cubic Y2O3 [Ia-3], Ca on Y's site next to N on O's site, charge +1, spin 1/2, on the Y site with 6 O at a mean 2.28 Å, about C1 symmetry, nucleus: N with 1 O at 1.39 Å, 1 Ca at 2.36 Å and 2 Y at 2.45 to 2.61 Å, part of the defect and with the most spin by DFT-HSE06 -> p-projected spin magnetization within the atom's PAW sphere 0.457 electrons
anatase titanium dioxide, Zn incorporated on the Ti sublattice, charge -1, spin 1/2, about C2v symmetry, nucleus: O with 2 Ti at 2.07 Å and 1 Zn at 2.21 Å, with the most spin by DFT-HSE06 (remark: this charge is never the stable one) -> p-projected spin magnetization within the atom's PAW sphere 0.715 electrons
monoclinic ZrO2 [P21/c], La on Zr's site next to N on O's site, charge +1, spin 1/2, on the O site with 3 Zr at a mean 2.09 Å, about C1 symmetry, nucleus: O with 3 Zr at 2.08 to 2.12 Å, 2.7 Å from the atom with the most spin by DFT-HSE06 -> p-projected spin magnetization within the atom's PAW sphere 0.023 electrons
HZO [#7], Co incorporated on the Hf sublattice, polar orthorhombic phase, Hf and Zr in alternate (001) planes, charge +1, spin 1, about C1 symmetry, nucleus: O with 1 Co at 1.94 Å, 1 Hf at 2.07 Å and 1 Zr at 2.20 Å, 1.94 Å from the atom with the most spin by DFT-HSE06 (remark: a lower, rearranged state exists; the ground state is unsure) -> p-projected spin magnetization within the atom's PAW sphere 0.022 electrons
corundum (alumina), Hf–O defect pair (Hf_Al–Oᵢ), charge 0, spin 1/2, about C1 symmetry, nucleus: O with 3 Al at 1.79 to 1.99 Å and 1 Hf at 2.00 Å, 3.77 Å from the atom with the most spin by DFT-HSE06 (remark: this charge is never the stable one) -> p-projected spin magnetization within the atom's PAW sphere 0.027 electrons
h-boron nitride, O–Si defect pair (O_N–Si_B), at the measured lattice, charge +1, spin 1/2, about Cs symmetry, nucleus: N with 3 B at 1.45 to 1.46 Å, 2.91 Å from the atom with the most spin by DFT-HSE06 -> p-projected spin magnetization within the atom's PAW sphere 0.062 electrons
wurtzite aluminum nitride, Ti incorporated on the Al sublattice, charge -1, spin 1, about C3v symmetry, nucleus: N with 3 Al at 1.84 Å and 1 Ti at 2.22 Å, 2.22 Å from the atom with the most spin by DFT-HSE06 -> p-projected spin magnetization within the atom's PAW sphere -0.001 electrons
monoclinic hafnium oxide, Os incorporated on the Hf sublattice, charge +2, spin 1, about C1 symmetry, nucleus: O with 1 Os at 1.93 Å and 2 Hf at 2.17 to 2.19 Å, 1.93 Å from the atom with the most spin by DFT-HSE06 -> p-projected spin magnetization within the atom's PAW sphere 0.133 electrons
wurtzite GaN [P63mc], Ta on Ga's site, charge +1, spin 1/2, about Cs symmetry, nucleus: N with 3 Ga at 1.97 to 1.98 Å and 1 Ta at 2.02 Å, 2.02 Å from the atom with the most spin by DFT-HSE06 -> p-projected spin magnetization within the atom's PAW sphere 0.002 electrons
β-gallium oxide, N–Sn defect pair (N_O–Sn_Ga), charge +1, spin 1/2, on the Ga site with 6 O at a mean 2.00 Å and the O site with 3 Ga at a mean 1.87 Å, about Cs symmetry, nucleus: N with 2 Ga at 1.89 Å and 1 Sn at 2.05 Å, part of the defect and with the most spin by DFT-HSE06 -> p-projected spin magnetization within the atom's PAW sphere 0.572 electrons
α-quartz SiO2 [P3221], As on Si's site next to Zr on Si's site, charge 0, spin 1/2, about C1 symmetry, nucleus: O with 1 Si at 1.63 Å and 1 As at 1.79 Å, 1.79 Å from the atom with the most spin by DFT-HSE06 (remark: this charge is never the stable one) -> p-projected spin magnetization within the atom's PAW sphere 0.153 electrons
quartz-type germanium dioxide, F–Y defect pair (F_O–Y_Ge), charge -1, spin 1/2, about C1 symmetry, nucleus: O with 2 Ge at 1.74 to 1.79 Å, 1.79 Å from the atom with the most spin by DFT-HSE06 (remark: this charge is never the stable one) -> p-projected spin magnetization within the atom's PAW sphere 0.118 electrons
MgO [Fm-3m], Na on Mg's site next to interstitial H, charge -1, spin 1/2, about C3v symmetry, nucleus: O with 1 H at 1.95 Å, 5 Mg at 1.98 to 2.17 Å and 1 Na at 2.30 Å, 1.95 Å from the atom with the most spin, mean of 3 alike by DFT-HSE06 (remark: this charge is never the stable one) -> p-projected spin magnetization within the atom's PAW sphere 0.090 electrons
hexagonal lanthanum oxide, Al–Ge defect pair (Al_La–Ge_La), charge 0, spin 1/2, about C1 symmetry, nucleus: O with 5 La at 2.46 to 2.87 Å, 2.96 Å from the atom with the most spin by DFT-HSE06 (remark: this charge is never the stable one) -> p-projected spin magnetization within the atom's PAW sphere 0.039 electrons
sinoite (disilicon dinitride oxide), Co incorporated on the Si sublattice, charge -2, spin 3/2, about C1 symmetry, nucleus: O with 1 Si at 1.56 Å and 1 Co at 1.87 Å, 1.87 Å from the atom with the most spin by DFT-HSE06 -> p-projected spin magnetization within the atom's PAW sphere 0.049 electrons